DFT results

## NaSb (No. 14)
DFT (r2SCAN) results
hole effective mass m_h* harmonically averaged over directions: 0.764 mₑ

## Ni3CoSiGe (No. 156)
MS2 results
remark: doubtful: it includes the strain energy of another functional's geometry
formation energy from the elements: -0.3 eV/atom

## Mn2BaF6 (No. 162), cell parameters taken from SrMn2F6
hybrid DFT (HSE06) results
largest local magnetic moment (spin contribution): 4.631 μB

## In2ZnGeO6 (No. 146), ε_[0001] = -1.6%, uniaxial
evGW0@r2SCAN results
computed direct band gap: 3.719 eV

## Ba2KO6I (No. 148), ε_[11-20] = -0.8%, uniaxial
HSE12s results
remark: doubtful: the cells may differ in a second way, such as a distortion that only some of them made, so their differences needn't come from the stated change
computed band gap: 5.2 eV

## Cd2HgZn2Te5 (I-4m2)
PET-MAD-S 1.6+D3(BJ) (machine-learned potential) results
volume per atom: 32 Å3/atom

## Cs3MoO3H3 (R3), +1% uniaxial strain along [1-100]
DFT (PBEsol) results
average electron effective mass: 1.08 mₑ

## La2ZnMgGe2 (No. 71)
DFT (PBEsol) results
compression modulus: 61 GPa